Computed values

At the DFT-PBEsol level, B substituting for Si at the Σ9 (221)[1-10] symmetric tilt grain boundary in fluorite CoSi2 (A = 1.27 nm² per solute) (remark: not checked against measurements) shows a Rice-Wang change in the work of separation per solute atom (negative if embrittling) (solute at its most stable site on either fracture surface) of 0.22 eV. According to RPBE, the Al3Sc(111)/Ru(0001) coincidence interface containing interstitial fluorine (0.87 nm² of interface per solute atom, supercell with 3:13 surface cells, rotation angle 16.1°, in-plane strains in Ru of 2.7% and 2.7%) (remark: the same calculation in r2SCAN missed its lab check; an idealized interface, with no sites tried inside the Ru; the conductor would break within itself first) has a Rice-Wang change in the work of separation per solute atom (negative if embrittling) (solute on the Ru fracture surface) of -0.42 eV. According to RPBE, Ir (fcc) sigma-3 (112)[1-10] symmetric tilt grain boundary containing P (A = 0.72 nm² per solute) (remark: only its sign in r2SCAN was checked against measurements) has a Rice-Wang change in the work of separation per solute atom (negative if embrittling) (solute at its most stable site on either fracture surface) of -2.34 eV. According to DFT-r2SCAN, In at the coincidence interface of Mo(001) with TiN(001) (one solute atom per 0.79 nm², matched at 8:9 surface cells, rotated by 45°, TiN strained by -0.7% and -0.7%) (remark: this method missed its lab check; an idealized interface, with no sites tried inside the TiN) has a Rice-Wang change in the work of separation per solute atom (negative if embrittling) (solute on the TiN fracture surface) of 1.21 eV and a change in the work of separation per area (solute on the TiN fracture surface) of 0.24 J/m². At the DFT-PBEsol level, B at the Σ11 (332)[1-10] symmetric tilt grain boundary in bcc Mo (A = 0.93 nm² per solute) (remark: only its sign in r2SCAN was checked against measurements) shows a Rice-Wang change in the work of separation per solute atom (negative if embrittling) (solute left where the cleavage finds it) of 0.32 eV. At the RPBE level, C at the coincidence interface of Ru(0001) with Ti-terminated TiN(111) (one solute atom per 1.01 nm², matched at 16:13 surface cells, rotated by 13.9°, TiN strained by 0.3% and 0.3%) (remark: the same calculation in r2SCAN missed its lab check; an idealized interface, with no sites tried inside the TiN; the conductor would break within itself first) shows a Rice-Wang change in the work of separation per solute atom (negative if embrittling) (solute on the Ru fracture surface) of 0.25 eV. According to RPBE, interstitial O at the Σ7 (321)[-111] symmetric tilt grain boundary in CsCl-type RuAl (A = 1.00 nm² per solute) (remark: not checked against measurements) has a Rice-Wang change in the work of separation per solute atom (negative if embrittling) (solute left where the cleavage finds it) of -1.29 eV. According to DFT-PBEsol, nickel at the coincidence-lattice interface of copper (111) with the (0001) face of β-phase Si3N4 (one impurity atom per 0.50 nm², near-coincidence match of 9:1 surface cells, in-plane rotation 0°, misfit accommodated by straining Si3N4 -0.3% and -0.3%) (remark: the same calculation in r2SCAN missed its lab check; an idealized interface, with no sites tried inside the Si3N4; the conductor would break within itself first; the fracture surfaces are metastable) has a Rice-Wang change in the work of separation per solute atom (negative if embrittling) (solute on the Cu fracture surface) of 0.30 eV. At the DFT-PBEsol level, interstitial O at the Si-terminated NiSi2(111)/Ta-terminated WC-type TaN(0001) coincidence interface (one impurity atom per 0.88 nm², near-coincidence match of 7:12 surface cells, in-plane rotation 10.9°, misfit accommodated by straining TaN -1% and -1%) (remark: the same calculation in r2SCAN missed its lab check; an idealized interface, with no sites tried inside the TaN; the conductor would break within itself first) shows a Rice-Wang change in the work of separation per solute atom (negative if embrittling) (solute on the NiSi2 fracture surface) of 0.68 eV. At the DFT-PBEsol level, Cl substituting for Co at the coincidence interface of B20 CoSi(001) with Ta-terminated WC-type TaN(0001) (one impurity atom per 1.54 nm², near-coincidence match of 8:21 surface cells, in-plane rotation 0°, misfit accommodated by straining TaN -0.5% and -1.5%) (remark: the same calculation in r2SCAN missed its lab check; an idealized interface, with no sites tried inside the TaN; the interface was relaxed in a higher electronic state; the conductor would break within itself first) shows a Rice-Wang change in the work of separation per solute atom (negative if embrittling) (solute on the CoSi fracture surface) of -4.15 eV. According to DFT-PBEsol, Ni segregant at the Ti-terminated Rh(111)/TiN(111) coincidence interface (one impurity atom per 1.00 nm², near-coincidence match of 16:13 surface cells, in-plane rotation 13.9°, misfit accommodated by straining TiN -0.4% and -0.4%) (remark: the same calculation in r2SCAN missed its lab check; an idealized interface, with no sites tried inside the TiN; the conductor would break within itself first) has a Rice-Wang change in the work of separation per solute atom (negative if embrittling) (solute on the TiN fracture surface) of 0.31 eV. At the DFT-r2SCAN level, interstitial N at the coincidence interface of Al3Sc(111) with N-terminated TiN(111) (one impurity atom per 0.87 nm², near-coincidence match of 1:4 surface cells, in-plane rotation 0°, misfit accommodated by straining TiN -3.4% and -3.4%) (remark: this method missed its lab check; an idealized interface, with no sites tried inside the TiN; the conductor would break within itself first) shows a Rice-Wang change in the work of separation per solute atom (negative if embrittling) (solute on the Al3Sc fracture surface) of -0.48 eV and a change in the work of separation per area (solute on the Al3Sc fracture surface) of -0.09 J/m². At the DFT-PBEsol level, interstitial F at the Σ5 (310)[001] symmetric tilt grain boundary in fluorite NiSi2 (one solute atom per 0.92 nm²) (remark: not checked against measurements; the fracture surfaces are metastable; the cut leaves faces that lie above the crystal's plain ones) shows a Rice-Wang change in the work of separation per solute atom (negative if embrittling) (solute left where the cleavage finds it) of -0.71 eV. According to DFT-r2SCAN, N at the Rh(111)/TaN(0001) coincidence interface with Ta-terminated WC-type TaN (one impurity atom per 1.00 nm², near-coincidence match of 16:13 surface cells, in-plane rotation 13.9°, misfit accommodated by straining TaN 1.5% and 1.5%) (remark: this method missed its lab check; an idealized interface, with no sites tried inside the TaN; the host has moments that may be an artifact; the conductor would break within itself first) has a Rice-Wang change in the work of separation per solute atom (negative if embrittling) (solute on the TaN fracture surface) of -2.35 eV and a change in the work of separation per area (solute on the TaN fracture surface) of -0.38 J/m². At the RPBE level, C at the coincidence interface of Cu(111) with C-terminated 3C-SiC(-1-1-1) (one impurity atom per 0.72 nm², near-coincidence match of 13:9 surface cells, in-plane rotation 13.9°, misfit accommodated by straining SiC -1.4% and -1.4%) (remark: the same calculation in r2SCAN missed its lab check; an idealized interface, with no sites tried inside the SiC; includes a transfer of charge that parted faces wouldn't have) shows a Rice-Wang change in the work of separation per solute atom (negative if embrittling) (solute on the SiC fracture surface) of -0.41 eV. According to DFT-PBEsol, sulfur at the coincidence-lattice interface of molybdenum (110) with the (0001) face of β-phase Si3N4 (one impurity atom per 1.05 nm², near-coincidence match of 15:2 surface cells, in-plane rotation 19.5°, misfit accommodated by straining Si3N4 3.6% and 1.5%) (remark: the same calculation in r2SCAN missed its lab check; an idealized interface, with no sites tried inside the Si3N4; the fracture surfaces are metastable; includes a transfer of charge that parted faces wouldn't have) has a Rice-Wang change in the work of separation per solute atom (negative if embrittling) (solute on the Si3N4 fracture surface) of -0.59 eV.